Calculated properties

We ran rev-vdW-DF2 on Ta(CH3NCH2)(N(CH3)2)4 adsorbed on N-terminated ε-TaN(10-11) (remark: some starts fell apart, so it may be short-lived) and found that its shortest bond from adsorbate Ta to surface N is 2.10 Å, its shortest bond from adsorbate Ta to surface Ta is 3.30 Å, its shortest bond from adsorbate C to surface Ta is 2.31 Å, its shortest bond from adsorbate N to surface Ta is 2.11 Å, its shortest bond from adsorbate H to surface Ta is 2.18 Å and its longest Ta-N bond length within the adsorbate is 2.56 Å.